GaAl2Te3 [C2/m] was studied in r²SCAN + SOC, where its valence-band spin splitting equals 0.00 meV, its VB spin-splitting coefficient α equals 0.00 eV Å, its magnitude of the conduction-band spin splitting equals 0.00 meV and its spin-splitting strength α in the conduction band equals 0.00 eV Å.

Within r²SCAN + SOC, Cu2HfTeSe2 [C2/m] is found to have a valence-band spin splitting of 0.00 meV, a VB spin-splitting coefficient α of 0.00 eV Å, a magnitude of the conduction-band spin splitting of 0.00 meV and a spin-splitting strength α in the conduction band of 0.00 eV Å.

Within r²SCAN + SOC, Na₃GaP₂O₈ [P1̄] is found to have a valence-band spin splitting of 0.00 meV, a VB spin-splitting coefficient α of 0.00 eV Å, a magnitude of the conduction-band spin splitting of 0.00 meV and a spin-splitting strength α in the conduction band of 0.00 eV Å.

jarandolite CaB₃O₇H₃ was studied in r²SCAN + SOC, where its valence-band spin splitting equals 0.00 meV, its VB spin-splitting coefficient α equals 0.00 eV Å, its magnitude of the conduction-band spin splitting equals 0.00 meV and its spin-splitting strength α in the conduction band equals 0.00 eV Å.

Within r²SCAN + SOC, CsAgYBr5 [C2/c] is found to have a valence-band spin splitting of 0.00 meV, a VB spin-splitting coefficient α of 0.00 eV Å, a magnitude of the conduction-band spin splitting of 0.00 meV and a spin-splitting strength α in the conduction band of 0.00 eV Å.

Within r²SCAN + SOC, Pb₄Te₃I₂ [C2/m] is found to have a valence-band spin splitting of 0.00 meV, a VB spin-splitting coefficient α of 0.00 eV Å, a magnitude of the conduction-band spin splitting of 0.00 meV and a spin-splitting strength α in the conduction band of 0.00 eV Å.

Within r²SCAN + SOC, Cs2K3TlCl6 [C2/m] is found to have a valence-band spin splitting of 0.00 meV, a VB spin-splitting coefficient α of 0.00 eV Å, a magnitude of the conduction-band spin splitting of 0.00 meV and a spin-splitting strength α in the conduction band of 0.00 eV Å.

Within r²SCAN + SOC, Cu₂AgNaF₈ [I4̄] is found to have a valence-band spin splitting of 2 meV and a magnitude of the conduction-band spin splitting of 0.00 meV.

Within r²SCAN + SOC, PbAuO2 [P-1] is found to have a valence-band spin splitting of 0.00 meV, a VB spin-splitting coefficient α of 0.00 eV Å, a magnitude of the conduction-band spin splitting of 0.00 meV and a spin-splitting strength α in the conduction band of 0.00 eV Å.

Within r²SCAN + SOC, CeCaLi₂Te₄ [P2/m] is found to have a valence-band spin splitting of 0.00 meV, a VB spin-splitting coefficient α of 0.00 eV Å, a magnitude of the conduction-band spin splitting of 0.00 meV and a spin-splitting strength α in the conduction band of 0.00 eV Å.

Within r²SCAN + SOC, In₂CaO₄ [Pnma] is found to have a valence-band spin splitting of 0.00 meV, a VB spin-splitting coefficient α of 0.00 eV Å, a magnitude of the conduction-band spin splitting of 0.00 meV and a spin-splitting strength α in the conduction band of 0.00 eV Å.

Within r²SCAN + SOC, Ag₂LiRbTe₂ [C2/m] is found to have a valence-band spin splitting of 0.00 meV, a VB spin-splitting coefficient α of 0.00 eV Å, a magnitude of the conduction-band spin splitting of 0.00 meV and a spin-splitting strength α in the conduction band of 0.00 eV Å.

Within r²SCAN + SOC, Pb2BiTaO6 [R-3] is found to have a valence-band spin splitting of 0.00 meV, a VB spin-splitting coefficient α of 0.00 eV Å, a magnitude of the conduction-band spin splitting of 0.00 meV and a spin-splitting strength α in the conduction band of 0.00 eV Å.

ScIrZn4 [F-43m] was studied in r²SCAN + SOC, where its valence-band spin splitting equals 33 meV and its magnitude of the conduction-band spin splitting equals 24 meV.

Within r²SCAN + SOC, AlMgLa₃SrO₈ [Amm2] is found to have a valence-band spin splitting of 19 meV and a magnitude of the conduction-band spin splitting of 0.00 meV.

Within r²SCAN + SOC, β-Li3TaO4 [C2/c] is found to have a valence-band spin splitting of 0.00 meV, a VB spin-splitting coefficient α of 0.00 eV Å, a magnitude of the conduction-band spin splitting of 0.00 meV and a spin-splitting strength α in the conduction band of 0.00 eV Å.